With DFT-HSE06, we obtain for the neutral Va<sub>Ir</sub> defect in Mo-Ir-Cu compound Mo<sub>6</sub>IrCu (space group Pm-3) (32-atom cell, from the pure elements) (remark: doubtful: it includes the strain energy of another functional's geometry) a defect formation enthalpy ΔH<sub>f</sub> of 3.73 eV.